Computed values

reaction H2* → 2 H* on Al-terminated θ-CuAl2(001) precovered with 8.2 CH3 per nm², A = 1.46 nm² by rev-vdW-DF2 (remark: not checked against measurements) → energy of reaction with all species adsorbed separately -0.29 eV
the reaction CH3CH* → CH3C* + H* on Al/Rh-terminated RhAl(110) by rev-vdW-DF2 (remark: not checked against measurements) → energy of reaction with all species adsorbed separately -0.17 eV
CH<sub>3</sub>CO* dissociation to CH<sub>2</sub>CO* + H* at the (0001) surface of ruthenium by optB88-vdW//rev-vdW-DF2 (remark: not checked against measurements) → energy of reaction with all species adsorbed separately -0.09 eV
bare Mo(110), reaction [C5H7O2]* + Mo(PhEt)2 → [C5H7O2]Mo(PhEt)* + PhEt (Mo(PhEt)2 = bis(ethylbenzene)molybdenum) at a full inhibitor layer of acetylacetone (enol) (bound by Hacac → C5H7O2* + ½ H2; 3.3 per nm²), less one molecule per cell,, 1.54 nm² cell by r²SCAN+rVV10 (remark: not checked against measurements; a spectator ligand has slipped on or left its metal) → E(adsorbed products) − E(separated reactants) -0.39 eV
bare Co(0001) surface, reaction Mo(MeCp)(CO)2(NO) → C8H6MoNO3* + H* (by C-H scission; Mo(MeCp)(CO)2(NO) = dicarbonyl(methylcyclopentadienyl)(nitrosyl)molybdenum), supercell area of 0.84 nm² by RPBE//r²SCAN+rVV10 (remark: not checked against measurements; other bonds change too) → E(adsorbed products) − E(separated reactants) 0.96 eV
amorphous Al<sub>2</sub>O<sub>3</sub> with 7.2 OH per 100 Å² of surface, reaction O-H* + EtI → O-C2H5* + HI (EtI = iodoethane), supercell area of 1.11 nm² by HSE06-D3(BJ)//r²SCAN+rVV10 (remark: not checked against measurements; one patch of a glass that a learned potential made; other bonds change too; the slab has a lower form) → E(adsorbed products) − E(separated reactants) 0.03 eV, E(separated products) − E(separated reactants) 0.34 eV, energy of desorption of the volatile product 0.31 eV
amorphous Si<sub>3</sub>N<sub>4</sub> surface with 4.3 NH<sub>2</sub> nm⁻² and 4.3 NH nm⁻², reaction Ru(chd)(CO)3 → RuC9H8O3(NH2)* (in which the surface's Si-N bond parts, with what it took from the surface in brackets; Ru(chd)(CO)3 = tricarbonyl(1,3-cyclohexadiene)ruthenium), supercell area of 1.16 nm² by HSE06-D3(BJ)//r²SCAN+rVV10 (remark: not checked against measurements; its edge-sharing tetrahedra may be unusually reactive; one patch of a glass that a learned potential made; the slab has a lower form) → E(adsorbed products) − E(separated reactants) -0.74 eV
bare W(110) surface, etch step O3(g) → 3 O (each on 3 W) (O3 breaking its O-O bond), cell area 1.13 nm² by r²SCAN+rVV10 (remark: not checked against measurements) → reaction energy referenced to the separated reactants -14.95 eV
amorphous SiO<sub>2</sub> with 4.1 OH per 100 Å² of surface, reaction O-H* + Hf(NMe2)4 → O-Hf(NMe2)3* + HNMe2 (Hf(NMe2)4 = tetrakis(dimethylamido)hafnium) at a full inhibitor layer of butyltrihydroxysilane (bound by Si(nBu)(OH)3 + H* → SiC4H11O2* + H2O; 2.8 per nm²), supercell area of 1.45 nm² by optB88-vdW//r²SCAN+rVV10 (remark: not checked against measurements; one patch of a glass that a learned potential made; the slab has a lower form) → E(adsorbed products) − E(separated reactants) -1.41 eV
Si(100)-(2×1), with one F on each dimer atom, etch step (*Si)2(*SiF)SiF + HF(g) → (*Si)2SiF2 + *SiHF (HF breaking the Si-Si dimer bond; doped with P; P in place of a subsurface Si, two bonds from the site), 1.18 nm² cell by rev-vdW-DF2//r²SCAN+rVV10 (remark: not checked against measurements; a state is metallic, and so sensitive to the k-mesh; for very heavy doping, and the dopant's effect is uncertain by about 0.1 eV) → ΔE<sub>rxn</sub> from isolated reactants to product -1.34 eV
the reaction NH* + O* → OH* + N* on Si-terminated MnP-type RhSi(011) (axes b < a < c) by rev-vdW-DF2 (remark: not checked against measurements) → energy of reaction with all species adsorbed separately -0.48 eV
MoO(HCl)(NH<sub>2</sub>)Cl* dissociation to MoO(NH<sub>2</sub>)Cl* + HCl* on β-Mo<sub>2</sub>N(001) (Mo/N termination) by optB88-vdW//rev-vdW-DF2 (remark: this method puts whole depositions too far uphill) → energy of reaction with all species adsorbed separately -0.24 eV
reaction RhO(EtCp)* → RhO* + (EtCp)* on Rh(111) by r²SCAN+rVV10//rev-vdW-DF2 (remark: this method puts whole depositions too far uphill; the slab's lower magnetic state isn't used) → energy of reaction with all species adsorbed separately 0.11 eV
the reaction Cu(C2H5)* → Cu* + C2H5* on Cu(111) by RPBE//rev-vdW-DF2 (remark: this method puts whole depositions too far uphill) → energy of reaction with all species adsorbed separately 0.61 eV
GaN(10-10) clean surface, reaction NH3(g) → NH2* + H* (dissociative adsorption; NH2 goes to the Al atom and H to the N atom) at two bonded surface atoms (bare Al and bare N), surface supercell of 1.32 nm² by rev-vdW-DF2//r²SCAN+rVV10 (remark: not checked against measurements; a state may be no true minimum) → energy of reaction, from isolated reactants to product -2.13 eV
Cu<sub>2</sub>O(100) with 5.6 bridging OH/nm² (model of native copper oxide), reaction [C2H3O2]* + Ru(EtCp)2 → EtCp* + [C2H3O2]Ru(EtCp)* (Ru(EtCp)2 = bis(ethylcyclopentadienyl)ruthenium) at a full inhibitor layer of acetic acid (bound by AcOH + OH* → C2H3O2* + H2O; 5.6 per nm²), less one molecule per cell,, supercell area of 1.43 nm² by r²SCAN+rVV10 (remark: not checked against measurements) → E(adsorbed products) − E(separated reactants) 1.89 eV
amorphous InGaZnO<sub>4</sub> slab with an areal density of 6.9 OH per nm², etch step *Zn + *OH + HCl(g) → *Zn-Cl + H2O(g) (HCl turning OH into H2O, with its Cl going to Zn), cell area 1.16 nm² by ωB97M-V//r²SCAN+rVV10 (remark: not checked against measurements; one patch of a glass that a learned potential made; the surface is metastable, as it has a lower form) → minimum ΔE<sub>rxn</sub> over the sites sampled (separated reactants → separated products) -0.83 eV
amorphous Y<sub>2</sub>Si<sub>2</sub>O<sub>7</sub> network, reaction Y-O + H2O → Y-OH + H-O of one molecule with one Y-O bond, for one 2.37 Å Y–O linkage taken as typical, its attacked Y having 7 bonds to O and its outgoing O having 1 to Si and 2 to Y, at 87° and 129° to the linkage by r²SCAN on r²SCAN+rVV10 geometries (remark: the same calculation in r2SCAN+rVV10 missed its lab check on reaction energies; a learned potential made the glass; other bonds change too; the search is unsure in glasses with a metal; the attacked bond doesn't fully break) → energy of the product minus that of the free molecule plus the empty glass 0.17 eV
elementary step CH<sub>2</sub>CH* → CH<sub>2</sub>* + CH* on CoAl(110) with mixed Al/Co termination by rev-vdW-DF2 (remark: not checked against measurements) → energy of reaction with all species adsorbed separately 0.18 eV
SiH<sub>2</sub>Br<sub>2</sub>_ads → SiHBr<sub>2</sub>_ads + H_ads on silicon-terminated Mo<sub>3</sub>Si(110) by r²SCAN+rVV10//rev-vdW-DF2 (remark: not checked against measurements) → energy of reaction with all species adsorbed separately 0.23 eV
reaction CH2CH* → CH2* + CH* on Si/Ti-terminated C54-TiSi2(131) (axes a < b < c) by r²SCAN+rVV10//rev-vdW-DF2 (remark: not checked against measurements) → energy of reaction with all species adsorbed separately -0.23 eV
SiHF<sub>2</sub>_ads → SiF<sub>2</sub>_ads + H_ads on silicon-terminated TaSi<sub>2</sub>(10-12) by RPBE//rev-vdW-DF2 (remark: not checked against measurements) → energy of reaction with all species adsorbed separately -0.10 eV
hydroxylated ZnO (wurtzite) (0001), 5.6 bridging OH/nm^2, reaction OH* + MeSO3H → O3SMe* + H2O (surface group's replacement), surface supercell of 1.08 nm² by HSE06-D3(BJ)//r²SCAN+rVV10 (remark: not checked against measurements; the polar slab has an unscreened field; the product isn't quite the equation's) → E(separated products) − E(separated reactants) -1.87 eV, reaction energy from separated reactants to adsorbed products, before desorption -3.08 eV, energy required to desorb the gaseous product 1.20 eV
clean (100)-oriented TiN surface, reaction HfCp2Me2 → Hf(C5H5)2Me* + Me* (HfCp2Me2 = bis(cyclopentadienyl)dimethylhafnium), supercell area of 1.16 nm² by optB88-vdW//r²SCAN+rVV10 (remark: not checked against measurements) → E(adsorbed products) − E(separated reactants) -0.27 eV
the reaction RuO4* → RuO3* + O* on Al-terminated RuAl(100) by optB88-vdW//rev-vdW-DF2 (remark: this method puts whole depositions too far uphill; the surface itself rearranges) → energy of reaction with all species adsorbed separately -0.08 eV
C–O bond scission of adsorbed CO to C* and O* on Ni(111) by rev-vdW-DF2 (remark: not checked against measurements) → energy of reaction with all species adsorbed separately 1.17 eV
SiCl<sub>3</sub>F_ads → SiCl<sub>3</sub>_ads + F_ads on silicon-terminated CoSi<sub>2</sub>(111) by rev-vdW-DF2 (remark: not checked against measurements) → energy of reaction with all species adsorbed separately -0.55 eV
hydrogenated amorphous silicon carbonitride (a-SiCN:H, 21 at.% H, Si<sub>46</sub>N<sub>32</sub>C<sub>26</sub>H<sub>28</sub> cell), reaction Si-H + HF → Si-F + H2 of one molecule with one Si-H bond, at one 1.49 Å bond picked as typical, with the attacked Si bonded to H at 1.49, N at 1.80, C at 1.88 and C at 1.96 Å, and the leaving H to 1 Si by r²SCAN on r²SCAN+rVV10 geometries (remark: the same calculation in r2SCAN+rVV10 missed its lab check on reaction energies; the glass is a bond-switching model; this glass's gap and easiest reactions may be those of defects) → energy change on reaction (starting from the free gas and the empty glass, by-product lost to the gas phase, negative if energetically favoured) -1.49 eV
Al(111) with 3.6 H/nm² on the terrace, etch step *AlH + *H → AlH2(g) (the Al is an adatom, and takes H from the terrace), cell area 1.10 nm² by rev-vdW-DF2//r²SCAN+rVV10 (remark: not checked against measurements; the open-shell product is less sure) → net reaction energy after product desorption 1.72 eV, E<sub>des</sub>(product) 2.32 eV
Nb(110) with 3.3 F/nm² on the terrace, etch step *NbF2 + *F → NbF3(g) (the Nb is an adatom, and takes F from the terrace), cell area 1.23 nm² by r²SCAN+rVV10 (remark: not checked against measurements; the open-shell product is less sure) → net reaction energy after product desorption 4.56 eV, E<sub>des</sub>(product) 3.92 eV
otherwise clean 2×1 surface of fully strained Si<sub>0.5</sub>Ge<sub>0.5</sub>(001) on Si, in-plane strain −2.0%, reaction PH2* → PH* + H* (decomposition of an adsorbed fragment; the group's H moves to a surface Si atom that is two bonds from its site, and its P atom bonds to a surface Ge atom that is two bonds from its site) at the two atoms of one dimer (Si-PH2 and Si-H), surface supercell of 2.36 nm² by rev-vdW-DF2//r²SCAN+rVV10 (remark: not checked against measurements; one random arrangement of the alloy; the reference surface relaxed to a lower form) → reaction energy into the product at the optimal site identified -0.03 eV
the reaction chain-C6* → CCCCC* + C* on Si-terminated NbSi2(10-12), chain-C6: a chain of bare carbon atoms by RPBE//rev-vdW-DF2 (remark: not checked against measurements) → energy of reaction with all species adsorbed separately 0.71 eV